Computed values

| Compound | Case | Theory | Remark | Result |
|---|---|---|---|---|
| Si(111) covered by 1 ML F (one per top Si atom) | etch step (*Si)3Si• + XeF2(g) → (*Si)3SiF + XeF(g) (the dangling bond taking F from XeF2), 1.15 nm² cell | r2SCAN+rVV10 | not checked against measurements | adsorption energy before reaction (negative if bound) -0.26 eV; reaction energy (from the separated reactants to the separated products) -3.15 eV; reaction energy (from the separated reactants to the adsorbed products, before desorption) -3.25 eV; desorption energy of the gaseous product 0.10 eV |
| low-cristobalite SiO2(101) carrying 4.9 NH2 per 100 Å² | reaction N-H* + SiCl4 → N-SiCl3* + HCl (first ligand exchange), 1.63 nm² cell | rev-vdW-DF2//r2SCAN+rVV10 | not checked against measurements; the surface is metastable, as it has a lower form | adsorption energy before reaction (negative if bound) -0.40 eV; reaction energy (from the separated reactants to the separated products) -0.05 eV; reaction energy (from the separated reactants to the separated products, at the best site found) -0.17 eV; reaction energy (from the separated reactants to the adsorbed products, before desorption) -0.25 eV; desorption energy of the gaseous product 0.20 eV |